Computed values

1. (112) YbMgGe surface [Pnma]: DFT (r2SCAN) surface energy 0.95 J/m²
2. Nb2Fe3Ir [P63/mmc]: time-dependent r²SCAN TDDFT principal electron energy-loss peak position 23.6 eV